Computed values

## ordered Ti0.5Hf0.5B (space group No. 38)
OFR2 results
DOS near EF (about ±0.2 eV): 0.505 states/eV per atom
average vF: 4.062 10⁵ m/s

## HfRhIrSn (space group F-43m)
DFT-HSE06 results
DOS near EF (about ±0.2 eV): 0.586 states/eV per atom
average vF: 4.811 10⁵ m/s

## TaTi3Ge2 (space group No. 107)
vdW-DF3-opt2 results
DOS near EF (about ±0.2 eV): 0.748 states/eV per atom

## Hf2MoSiC4 (space group No. 156), +1.5% [1-100] uniaxial strain
DFT-HSE06 results
DOS near EF (about ±0.2 eV): 0.199 states/eV per atom
strain energy per atom: 1.538 meV per atom
stress along the uniaxial loading direction (positive for tension): 2.628 GPa

## CuInTe2 (space group R3m)
TM results
DOS near EF (about ±0.2 eV): 0.109 states/eV per atom

## SnGe (space group P-6m2), +1.5% uniaxial strain along [0001]
DFT-r2SCAN results
DOS near EF (about ±0.2 eV): 0.027 states/eV per atom
strain energy per atom: 2.327 meV per atom
stress along the uniaxial loading direction (positive for tension): 1.738 GPa

## Hf2Mo3Pt (space group No. 166)
DFT-r2SCAN results
DOS near EF (about ±0.2 eV): 0.859 states/eV per atom

## CaLa2YRu (space group No. 123)
HISS+SOC results
DOS near EF (about ±0.2 eV): 0.804 states/eV per atom

## MnIr8 (space group No. 139)
rev-vdW-DF2 results
DOS near EF (about ±0.2 eV): 0.863 states/eV per atom
spin polarisation in the vicinity of the Fermi level: 1.67 %
highest spin moment of any atom: 2.306 Bohr magnetons

## Mo2IrRh (space group P4/mmm), +2.4% biaxial strain in the (001) plane, other dimensions held
DFT-r2SCAN results
DOS near EF (about ±0.2 eV): 0.509 states/eV per atom
average vF: 6.944 10⁵ m/s
strain energy per atom: 34.97 meV per atom
mean in-plane stress (negative in compression): 15.22 GPa

## CoNiB2 (space group No. 31)
vdW-DF3-opt1 results
DOS near EF (about ±0.2 eV): 0.449 states/eV per atom

## NbWS4 (space group No. 10)
r²SCAN+rVV10 results
DOS near EF (about ±0.2 eV): 0.516 states/eV per atom
G_VRH: 29.52 GPa
E_Hill: 73.59 GPa
polycrystalline Poisson's ratio ν (Hill average): 0.246